First-principles data

GGA-PBEsol predicts that perovskite-structured SrTiO₃ ((001) film at 0% biaxial strain, space group Cc, pseudocubic axes a ≤ b) (remark: not checked against measurements; functionals disagree on how polar it is; the cell is polar, so this may be a frozen ferroelectric's response; its symmetry isn't settled; omits the quantum motion that keeps real SrTiO3 non-polar) has an ionic polarization calculated from formal charges of 13.9 μC/cm².

DFT-LDA gives a (110) superlattice composed of the perovskites SrTiO₃ and SrHfO₃ ((m, n) = (1, 1) cation planes, stress σ = 0, SG P21, a_pc ≤ b_pc) (remark: not checked against measurements; the cell is polar, so this may be a frozen ferroelectric's response; omits the quantum motion that keeps real SrTiO3 non-polar) an ionic polarization calculated from formal charges of 14.1 μC/cm².

GGA-PBEsol gives perovskite SrHfO₃ with 2 substitutional Ta_Hf and 1 V_Sr in 8 formula units (lowest-energy config. found, stress = 0, SG P1, pseudocubic a ≤ b ≤ c) (remark: not checked against measurements; the cell is polar, so this may be a frozen ferroelectric's response; includes local shifts around the defects) an ionic polarization calculated from formal charges of 3.4 μC/cm².

DFT-LDA gives perovskite SrHfO₃ with 1 Hf replaced by Nb and 1 O by N in a supercell of 8 formula units (lowest-energy config. found, stress = 0, SG P1, pseudocubic a ≤ b ≤ c) (remark: not checked against measurements; the cell is polar, so this may be a frozen ferroelectric's response; includes local shifts around the defects) an ionic polarization calculated from formal charges of 4.0 μC/cm².

r²SCAN+rVV10 predicts that TiO₂:Ba (rutile, 1 Ba_Ti + 1 V_O in 12 f.u.) (lowest-energy arrangement identified, zero stress, space group P1, ideal rutile cell setting with a ≤ b) (remark: not checked against measurements; the rutile cell is probably only metastable; the rutile cell is partly reconstructed; the rutile cell can't hold a distortion that may lower it; the cell is polar, so this may be a frozen ferroelectric's response; undoped rutile TiO2 comes out much too soft; includes local shifts around the defects) has an ionic polarization calculated from formal charges of 20.2 μC/cm².

r²SCAN+rVV10 predicts that rutile-structured TiO₂ with 1 neodymium substituted for titanium and 1 interstitially incorporated hydrogen per 8 formula units (lowest-energy arrangement identified, zero stress, space group P1, ideal rutile cell setting with a ≤ b) (remark: not checked against measurements; the rutile cell is partly reconstructed; the cell is polar, so this may be a frozen ferroelectric's response; undoped rutile TiO2 comes out much too soft; includes local shifts around the defects) has an ionic polarization calculated from formal charges of 23.1 μC/cm².

r²SCAN+rVV10 gives rutile TiO2 ((110) film at +2% biaxial strain, space group Ima2, the ideal rutile cell's axes a ≤ b) (remark: not checked against measurements; functionals disagree on how polar it is; the cell is polar, so this may be a frozen ferroelectric's response; undoped rutile TiO2 comes out much too soft) an ionic polarization calculated from formal charges of 2.5 μC/cm².

r²SCAN+rVV10 predicts that a (001) superlattice of rock-salt SrO and BaO (1 and 1 cation planes in turn, stress-free, space group P4/mmm, pseudocubic axes a ≤ b) (remark: not checked against measurements; functionals disagree on whether it's polar; its symmetry isn't settled) has an ionic polarization calculated from formal charges of 0.0 μC/cm².

GGA-PBEsol gives perovskite SrTiO₃ with 1 Sr replaced by La and 1 Ti by Al in a supercell of 4 formula units (lowest in energy of the configurations sampled, (110) film biaxially strained by 0%, P1 structure, pseudocubic setting a ≤ b) (remark: not checked against measurements; for one orientation of the dopants; the cell is polar, so this may be a frozen ferroelectric's response; omits the quantum motion that keeps real SrTiO3 non-polar; includes local shifts around the defects) an ionic polarization calculated from formal charges of 4.1 μC/cm².

GGA-PBEsol gives perovskite SrTiO3 with 4 Ca for Sr in 8 formula units (one quasi-random cell, (001) film at 0% biaxial strain, space group Pm, pseudocubic axes a ≤ b) (remark: not checked against measurements; the perovskite cell's tilts and polarity may come from its cation order; for one orientation of the dopants; the cell is polar, so this may be a frozen ferroelectric's response; omits the quantum motion that keeps real SrTiO3 non-polar; includes local shifts around the defects) an ionic polarization calculated from formal charges of 26.2 μC/cm².

DFT-LDA predicts that TiO₂:Al (rutile, 2 Al_Ti + 1 V_O in 16 f.u.) ((001) epilayer, +2% biaxial strain, most stable atomic arrangement identified, sp. gr. Cm, ideal rutile crystal axes chosen so that a ≤ b) (remark: not checked against measurements; the rutile cell can't hold a distortion that may lower it; the cell is polar, so this may be a frozen ferroelectric's response; undoped rutile TiO2 comes out much too soft; includes local shifts around the defects) has an ionic polarization calculated from formal charges of 8.2 μC/cm².

r²SCAN+rVV10 predicts that TiO₂:Pb (rutile, 1 Pb_Ti + 1 V_O in 8 f.u.) (most stable ordering identified (Cm), optimized at zero stress, undistorted rutile axes labeled so that a ≤ b) (remark: not checked against measurements; the rutile cell is partly reconstructed; the cell is polar, so this may be a frozen ferroelectric's response; undoped rutile TiO2 comes out much too soft; includes local shifts around the defects) has an ionic polarization calculated from formal charges of 24.9 μC/cm².

r²SCAN+rVV10 gives RP Sr₅Ti₄O₁₃ ((001) film at +1% biaxial strain, space group Cmc21, the ideal Ruddlesden-Popper cell's axes a ≤ b) (remark: not checked against measurements; functionals disagree on how polar it is; the cell is polar, so this may be a frozen ferroelectric's response; its symmetry isn't settled) an ionic polarization calculated from formal charges of 9.5 μC/cm².

DFT-LDA gives Gd-substituted SrTiO₃ perovskite (2 Gd replacing Sr, 1 Sr vacancy, 4-f.u. cell) (Pm-symmetry configuration, lowest in energy of those found, stress σ = 0, pseudocubic directions with c ≥ b ≥ a) (remark: not checked against measurements; the cell is polar, so this may be a frozen ferroelectric's response; omits the quantum motion that keeps real SrTiO3 non-polar; includes local shifts around the defects) an ionic polarization calculated from formal charges of 27.8 μC/cm².

DFT-LDA gives rutile TiO2 with 2 Al for Ti and 1 O vacancy in 24 formula units (lowest arrangement found, stress-free, space group Amm2, the ideal rutile cell's axes a ≤ b) (remark: not checked against measurements; functionals disagree on whether it's polar; the cell is polar, so this may be a frozen ferroelectric's response; undoped rutile TiO2 comes out much too soft; includes local shifts around the defects) an ionic polarization calculated from formal charges of 2.8 μC/cm².

GGA-PBEsol gives TiO₂:Sc,F (rutile, 2 Sc_Ti + 2 F_O in 8 f.u.) (lowest-energy arrangement identified, zero stress, space group P1, ideal rutile cell setting with a ≤ b) (remark: not checked against measurements; the cell is polar, so this may be a frozen ferroelectric's response; undoped rutile TiO2 comes out much too soft; includes local shifts around the defects) an ionic polarization calculated from formal charges of 17.0 μC/cm².

r²SCAN+rVV10 predicts that TiO₂:P,N (rutile, 2 P_Ti + 2 N_O in 8 f.u.) (lowest-energy arrangement identified, zero stress, space group C2, ideal rutile cell setting with a ≤ b) (remark: not checked against measurements; the rutile cell is partly reconstructed; the cell is polar, so this may be a frozen ferroelectric's response; undoped rutile TiO2 comes out much too soft; includes local shifts around the defects) has an ionic polarization calculated from formal charges of 59.8 μC/cm².

r²SCAN+rVV10 gives TiO₂:Al,F (rutile, 1 Al_Ti + 1 F_O in 8 f.u.) ((001) epilayer, +2% biaxial strain, most stable atomic arrangement identified, sp. gr. Cm, ideal rutile crystal axes chosen so that a ≤ b) (remark: not checked against measurements; the cell is polar, so this may be a frozen ferroelectric's response; undoped rutile TiO2 comes out much too soft; includes local shifts around the defects) an ionic polarization calculated from formal charges of 9.8 μC/cm².

DFT-LDA gives perovskite SrTiO₃:Zr (1 Zr_Ti per 4 f.u.) ((001) film coherently strained to SrRuO₃, space group P1, pseudocubic axes with a ≤ b) (remark: not checked against measurements; functionals give different space groups; for one orientation of the dopants; the cell is polar, so this may be a frozen ferroelectric's response; omits the quantum motion that keeps real SrTiO3 non-polar; includes local shifts around the defects) an ionic polarization calculated from formal charges of 9.2 μC/cm².

GGA-PBEsol predicts that TiO₂:Ba (rutile, 1 Ba_Ti + 1 V_O in 16 f.u.) (lowest-energy arrangement identified, zero stress, space group P1, ideal rutile cell setting with a ≤ b) (remark: not checked against measurements; the rutile cell is partly reconstructed; the rutile cell can't hold a distortion that may lower it; the cell is polar, so this may be a frozen ferroelectric's response; undoped rutile TiO2 comes out much too soft; includes local shifts around the defects) has an ionic polarization calculated from formal charges of 38.9 μC/cm².

r²SCAN+rVV10 gives RP Sr₂TiO₄ ((001) film clamped to the lattice of SrMoO3, space group Fmm2, the ideal Ruddlesden-Popper cell's axes a ≤ b) (remark: not checked against measurements; functionals disagree on how polar it is; the cell is polar, so this may be a frozen ferroelectric's response) an ionic polarization calculated from formal charges of 5.1 μC/cm².

DFT-LDA predicts that rutile TiO2 with 1 Pb for Ti and 2 Ta for Ti in 8 formula units (lowest arrangement found, stress-free, space group Cm, the ideal rutile cell's axes a ≤ b) (remark: not checked against measurements; the cell is polar, so this may be a frozen ferroelectric's response; undoped rutile TiO2 comes out much too soft; includes local shifts around the defects) has an ionic polarization calculated from formal charges of 15.6 μC/cm².

DFT-LDA predicts that anatase TiO₂ co-doped with 2 V on Ti and 2 N on O sites per 8 formula units (most stable of the configurations tested, unstressed, P21 space group, axes in the ideal anatase setting with a ≤ b) (remark: not checked against measurements; the cell is polar, so this may be a frozen ferroelectric's response; includes local shifts around the defects) has an ionic polarization calculated from formal charges of 10.9 μC/cm².

DFT-LDA gives zirconium-alloyed rutile TiO₂ containing 1 Zr in place of Ti per 8 formula units ((110) film at -2% biaxial strain, space group Imm2, the ideal rutile cell's axes a ≤ b) (remark: not checked against measurements; for one orientation of the dopants; the cell is polar, so this may be a frozen ferroelectric's response; undoped rutile TiO2 comes out much too soft; includes local shifts around the defects) an ionic polarization calculated from formal charges of 1.1 μC/cm².

r²SCAN+rVV10 predicts that (Mg + Ta)-doped rutile TiO₂ (16-f.u. cell, Ti sites substituted with 1 Mg and 2 Ta) (most stable ordering identified (Cm), optimized at zero stress, undistorted rutile axes labeled so that a ≤ b) (remark: not checked against measurements; the rutile cell can't hold a distortion that may lower it; functionals disagree on how polar it is; the cell is polar, so this may be a frozen ferroelectric's response; undoped rutile TiO2 comes out much too soft; includes local shifts around the defects) has an ionic polarization calculated from formal charges of 2.7 μC/cm².

GGA-PBEsol predicts that anatase TiO₂ co-doped with 1 Be on Ti and 2 F on O sites per 16 formula units (most stable of the configurations tested, unstressed, P1 space group, axes in the ideal anatase setting with a ≤ b) (remark: not checked against measurements; the cell is polar, so this may be a frozen ferroelectric's response; includes local shifts around the defects) has an ionic polarization calculated from formal charges of 4.5 μC/cm².

r²SCAN+rVV10 gives rutile-phase TiO₂ containing 1 Al and 1 V in place of Ti atoms per 16 formula units (most stable ordering identified (Cm), optimized at zero stress, undistorted rutile axes labeled so that a ≤ b) (remark: not checked against measurements; the cell is polar, so this may be a frozen ferroelectric's response; undoped rutile TiO2 comes out much too soft; includes local shifts around the defects) an ionic polarization calculated from formal charges of 8.6 μC/cm².

GGA-PBEsol predicts that rutile TiO2 with 1 Mg for Ti and 1 O vacancy in 8 formula units (lowest arrangement found, (101) film clamped to the lattice of MoO2, space group P1, the ideal rutile cell's axes) (remark: not checked against measurements; for one orientation of the dopants; the cell is polar, so this may be a frozen ferroelectric's response; undoped rutile TiO2 comes out much too soft; includes local shifts around the defects) has an ionic polarization calculated from formal charges of 13.5 μC/cm².

DFT-LDA gives germanium-alloyed rutile TiO₂ containing 1 Ge in place of Ti per 8 formula units (fully strained epitaxial (110) film on RuO₂, monoclinic Cm phase, ideal rutile axes, a ≤ b) (remark: not checked against measurements; for one orientation of the dopants; the cell is polar, so this may be a frozen ferroelectric's response; undoped rutile TiO2 comes out much too soft; includes local shifts around the defects) an ionic polarization calculated from formal charges of 7.4 μC/cm².

r²SCAN+rVV10 gives perovskite-structured BaTiO₃ ((110) thin film at a biaxial misfit strain of +2%, Cm symmetry, a ≤ b in pseudocubic notation) (remark: not checked against measurements; the cell is polar, so this may be a frozen ferroelectric's response) an ionic polarization calculated from formal charges of 29.1 μC/cm².

GGA-PBEsol gives a (001) superlattice composed of the perovskites SrTiO₃ and SrZrO₃ (1 and 1 cation planes in turn, stress-free, space group Pc, pseudocubic axes a ≤ b) (remark: not checked against measurements; the cell is polar, so this may be a frozen ferroelectric's response; omits the quantum motion that keeps real SrTiO3 non-polar) an ionic polarization calculated from formal charges of 16.8 μC/cm².

DFT-LDA gives perovskite-structured BaTiO₃ ((001) layer strained to match the SrRuO₃ lattice in plane, P4mm symmetry, referred to pseudocubic axes a ≤ b) (remark: not checked against measurements; the cell is polar, so this may be a frozen ferroelectric's response) an ionic polarization calculated from formal charges of 23.4 μC/cm².